DFT results

Compound & Space group & Functional & Remark & Magnetization M [μB/atom] \\
\hline
Hf3AlB4 & P-6m2 & r2SCAN meta-GGA & - & 0.00 \\
Cu2AsPS4 & Pmn2_1 & r2SCAN meta-GGA & - & 0.00 \\
Os2Ga5Si & C2/m & revTPSS & - & 0.00 \\
Cu6PtO8 & P2/m & HSE06 hybrid DFT & the magnetic order is undecided & 0.10 \\
CuS4O13 & P2_1/c & r2SCAN+U+rVV10 & the magnetic order is undecided & 0.06 \\
Nb12SnSi5C6 & P-62m & r2SCAN meta-GGA & - & 0.00 \\
ZnTa3S6 & P6_322 & r2SCAN meta-GGA & - & 0.00 \\
GdZr6MoO16 & I422 & r2SCAN meta-GGA & the magnetic order is undecided & 0.33 \\